DFT results

When a C atom (in C4H11N2Zr; bonded to 3 H and N; one of 3 alike) of the adsorbed product of the step O-Zr(NMe2)3* → O-Zr(NMe2)(NMeCH2)* + HNMe2 (earlier: Zr(NMe2)4 binds at O-H and loses NMe2 as HNMe2) on hydroxylated (-111) surface of monoclinic ZrO₂ with 4.5 bridging OH groups per nm² (θ = 0.75 nm⁻²) is calculated with r2SCAN ΔSCF on r2SCAN+rVV10 geometries (remark: its lab check passed, but had no case like this; the product may have lower forms), the C 1s core ionization energy (relative to the vacuum level of the surface with no adsorbate, calibrated using one experimental peak) is 290.10 eV.

When the reaction Si-OH + CH3OH → Si-OCH3 + H2O of one molecule with one Si-OH bond in amorphous SiO₂ (OH/Si = 1/6, modeled as Si₃₆O₇₅H₆) (one typical bond, r(Si–O) = 1.61 Å, CN(attacked Si) = 4 O, CN(leaving O) = 1 H + 1 Si, θ at O = 122° relative to the bond) is calculated with r2SCAN+rVV10 (remark: this method missed its lab check on reaction energies; the glass is a bond-switching model), the reaction energy ΔE (from the isolated molecule and bare glass, byproduct released as gas, negative if favorable) is 0.07 eV.